Calculated properties

formula & space group & case & method & remark & result \\
\hline
zinc-blende InP & F-43m, #216 & V$_{\mathrm{In}}$–P$_{\mathrm{In}}$ center, charge -1, Cs symmetry, local vibrational mode: the 6th highest of 10 found about its light atoms, mostly of atoms other than the defect's P, in a phonon gap & DFT (r2SCAN) & further local modes may be missing & fraction of the mode's kinetic energy on one P atom 2.28 Å from the defect P atom 0.19; modal KE fraction (nearby P, maximum of 4 values) 0.08; modal KE fraction (nearby P, 2nd highest value of 4) 0.08; mode kinetic energy fraction on the 3rd-largest contributor of 4 nearby P atoms 0.07; proportion of the vibrational mode's kinetic energy localised on the phosphorus neighbour with the greater share among the 2 at 2.29 Å from the defect's phosphorus 0.07; modal KE fraction (nearby P, 4th highest value of 4) 0.07 \\
amorphous In-Ga-Zn-O (In:Ga:Zn = 5:1:3) & - & Zn atom (neighbours O at 1.97, 2.04, 2.07 and 2.16 Å; H at 1.73 Å; nearest metal In at 2.99 Å; 1.52 Å from the defect) at an O vacancy holding one H (charge -1; as H on metal; the missing O was bonded to 1 In, 1 Ga and 1 Zn; nearest metals Zn at 1.5 Å, In at 2.1 Å, Ga at 2.5 Å, Zn at 3.3 Å and Zn at 3.4 Å) & r2SCAN ΔSCF & not checked against measurements; a learned potential made the glass; it may ionize in a larger cell; metals trap two of the electrons, and in HSE06 such forms are almost never as stable as charge +1; without the cell's charged background, about 0.2 eV higher per unit of positive charge & XPS chemical shift ΔE$_{b}$ of the Zn 2p level relative to its mean in the defect-free film -0.51 eV \\